First-principles data

PW91 gives RuRhTi2 [P4/mmm, #123] a DOS within ~0.2 eV of EF of 0.786 states/eV per atom and a mean Fermi speed of 3.846 10⁵ m/s.